Computed values

Task: estimate the DFT (r2SCAN) result for orthorhombic Cu3PbTeO7 (Pnma).
Answer: spacing between the uppermost valence band and the next one of like spin 0.00 eV